adsorbate-free cubic-phase TaN(100) with structural distortion, Sn atom (in ClSn; bonded to Cl, and to Ta of the surface) of reacted SnCl4 (split into Cl2Sn (on Ta) and 2 × Cl (on Ta)), areal coverage of 0.65 per square nanometer | PBEsol ΔSCF on r2SCAN+rVV10 geometries (remark: its lab check passed, but had no case like this; the thin slab distorts; the surface is metastable, as it has a lower form; the slab is probably too thin, so it may be 0.4 eV off; its calibration, in a metal, may not carry over; other products may be lower) | Sn 3d5/2 core-level binding energy (CLBE, Fermi-level reference, aligned to one measured peak): 485.50 eV
amorphous InGaZnO4 with 6.9 OH groups/nm², Sn atom (in C4H13N2OSn; bonded to O and 2 N, and to 3 O of the surface) of the adsorbed product of the step O-Sn(NMe2)3* + H2O → O-Sn(NMe2)2(OH)* + HNMe2 (earlier: Sn(NMe2)4 binds at O-H and loses NMe2 as HNMe2), areal coverage of 0.86 per square nanometer | PBEsol ΔSCF on r2SCAN+rVV10 geometries (remark: its lab check passed, but had no case like this; one small patch, and a learned potential made the glass; the surface is metastable, as it has a lower form; its calibration, in a metal, may not carry over; the product may have lower forms) | Sn 3d5/2 binding energy (referenced to the vacuum level of the adsorbate-free surface, calibrated to one measured line): 490.59 eV
clean (0001)-oriented α-Al2O3 surface, Sn atom (bonded to 3 Cl, and to 2 O of the surface) of intact adsorbed SnCl4, areal coverage of 0.73 per square nanometer | r2SCAN ΔSCF on r2SCAN+rVV10 geometries (remark: its lab check passed, but had no case like this; partly dissociated, with a bond stretched by over 18%; its calibration, in a metal, may not carry over; at best metastable, as a reacted form is lower; less sure, as electrons probably drifted into a level that the hole pulls down) | Sn 3d5/2 binding energy (referenced to the vacuum level of the adsorbate-free surface, calibrated to one measured line): 492.73 eV
hydroxylated rutile SnO2(110) with 4.7 terminal and 4.7 bridging OH per nm², surface Sn atom (bonded to 5 O, and to S of the adsorbate; 1.9 Å below the adsorbate-free surface's top heavy atom) beside the adsorbed product of the step OH* + H2S → SH* + H2O, areal coverage of 0.78 per square nanometer | HSE06 ΔSCF on r2SCAN+rVV10 geometries (remark: its lab check passed, but had no case like this; its calibration, in a metal, may not carry over; the product may have lower forms) | Sn 3d5/2 binding energy (referenced to the vacuum level of the adsorbate-free surface, calibrated to one measured line): 492.33 eV
clean Cu(111) surface, Sn atom (bonded to 4 N, and to 2 Cu of the surface) of intact adsorbed Sn(NMe2)4, areal coverage of 0.67 per square nanometer | RPBE ΔSCF on r2SCAN+rVV10 geometries (remark: its lab check passed, but had no case like this; partly dissociated, with a bond stretched by over 18%; its calibration, in a metal, may not carry over; at best metastable, as a reacted form is lower) | Sn 3d5/2 core-level binding energy (CLBE, Fermi-level reference, aligned to one measured peak): 485.06 eV